Calculated properties

With RPBE ΔSCF on r2SCAN+rVV10 geometries, we obtain for a surface Rh atom (bonded to 9 Rh, and to Xe of the adsorbate; level with the adsorbate-free surface's top heavy atom) beside reacted XeF2 (split into Xe (on Rh) and 2 × F (on Rh)) on clean Rh(111) surface (coverage = 1.01/nm2) (remark: its lab check passed, but had no case like this; other products may be lower) a binding energy of the Rh 3d5/2 photoemission line (zero at the Fermi level, calibrated using one measured line) of 306.76 eV and a XPS chemical shift of Rh 3d5/2 from the substrate component of -0.46 eV.
With transition-state theory on r2SCAN+rVV10, we obtain for the reaction GeCl2(g) + Cl* → GeCl3* (insertion in a surface bond) at a surface Ge atom next to Ge on Cl-passivated Si(001)-(2×1) (2.36 nm² surface cell) (remark: not checked against measurements) a log k (base 10, s⁻¹) referenced to the adsorbed state, T = 800 °C of 9.0 and a log k (base 10, s⁻¹) referenced to the adsorbed state, T = 1000 °C of 9.4.
With rev-vdW-DF2, we obtain for the surface reaction CH2CC* + O* ⟶ CHCC* + OH* on the W(110) slab a C-H bond length in the transition state (breaking bond) of 1.63 Å, a H-O separation at the saddle point for the nascent bond of 1.17 Å, a magnitude of the TS imaginary frequency with the slab atoms held fixed of 1227 cm^-1, a q_Bader(ads) at the TS of -2.29 e and an E_ZPE(TS) − E_ZPE(IS) of -0.13 eV.
Calculations on a neutral Co atom interacting with a neutral Ir atom in vacuum (zero of energy at infinitely separated atoms, lowest electronic state obtained) with scalar-relativistic r2SCAN (remark: not checked against measurements) yield a pair interaction energy at an interatomic distance of 0.8 Å of 408.1 eV and a pair interaction energy at an interatomic distance of 0.9 Å of 236.3 eV.